Computed values

a 6-atom Sn cluster on a free monolayer of MoS2, with one top S in 16 missing, lowest flat-lying form by r2SCAN+rVV10 (remark: the flat form isn't level) -> smallest Sn-Sn separation within the cluster 2.96 angstrom, nearest-neighbour distance to surface S 2.58 angstrom, cluster charge by Bader (QTAIM) partitioning 1.55 e, net Hirshfeld spin moment of the cluster 0.0 Bohr magnetons, E_adh (vs. isolated cluster at its as-adsorbed geometry, positive if bound) 5.26 eV
Sn4 adsorbed on single-layer 1T-SnS₂, energetically preferred flat adsorption geometry by r2SCAN+rVV10 -> smallest Sn-Sn separation within the cluster 3.00 angstrom, nearest-neighbour distance to surface S 2.51 angstrom, cluster charge by Bader (QTAIM) partitioning 1.38 e, net Hirshfeld spin moment of the cluster 0.0 Bohr magnetons, E_adh (vs. isolated cluster at its as-adsorbed geometry, positive if bound) 2.36 eV